| Crystal | Symmetry | Case | Theory | Remark | Defect formation energy [eV] |
|---|---|---|---|---|---|
| In₃La | Pm3̄m, cubic | point defect La_In (q = 0), La-rich environment, 32 atoms per supercell | PET-MAD-S 1.6 (machine-learned potential) | - | -0.6 |
| Ga₄AsP₃ | P4̄3m, cubic | point defect Oᵢ (q = 0), 32-atom supercell, elemental reference states | DFT-LDA | doubtful: it includes the strain energy of another functional's geometry | -1.9 |
| MgScB4 | Pmmm | neutral B interstitial, 24-atom cell, from the pure elements | GGA-PBEsol | - | 3.4 |
| PdPtSi | Amm2, orthorhombic | point defect V_Si (q = 0) (next to 5 Pd and 4 Pt), 36-atom supercell, elemental reference states | GGA-PBEsol | - | 2.9 |
| GeSiO₄ | Cmmm, orthorhombic | point defect Ge_Si (q = 0), -1.5% biaxial strain in the (001) plane ({001} in the parent tetragonal cell), 24-atom supercell, referenced to the pure elements | PBEsol+D3(BJ) | doubtful: it includes the strain energy of another functional's geometry | 3.7 |
| RbCs₃Br₂I₂ | R3̄m, rhombohedral | point defect V_I (q = 0), 32-atom supercell, elemental reference states | GGA-PBEsol | - | 3.7 |
| Hf₂S₃Se | P3m1, trigonal | point defect V_Se (q = 0), 24-atom supercell, elemental reference states | GGA-PBEsol | doubtful: it includes the strain energy of another functional's geometry | 3.6 |
| InSc₂N₃ | P3̄m1, trigonal | point defect V_Sc (q = 0), biaxial ε_∥ = +3% in (0001) ({111} in cubic indices), 24 atoms/cell, μ_i from the pure elements | DFT-LDA | - | 9.7 |